Within HSE06, the strontium lead selenide Sr3PbSe4 (space group Pm-3m) is found to have a calculated band gap of 1.8 eV.
Within r2SCAN, YMnBi2 intermetallic (space group P-3m1) is found to have a calculated band gap of 0.0 eV.
Within r2SCAN, ordered Ge0.5Si0.5O2 (space group C2) is found to have a calculated band gap of 5.0 eV.
the barium bismuth telluride Ba5Bi2Te2 (space group R-3m) was studied in HSE06, where its calculated band gap equals 1.6 eV.
Within HSE06, Ti16Ge8O47Te (space group P1) (no spin) is found to have a calculated band gap of 3.2 eV.
MgZrAl2 (space group P4/mmm) was studied in r2SCAN, where its calculated band gap equals 0.0 eV.
CuAu7(SeO3)8 (space group P-1) was studied in HSE06, where its calculated band gap equals 1.8 eV.
Within r2SCAN, MgSi2O5 (space group Ima2) is found to have a calculated band gap of 5.5 eV.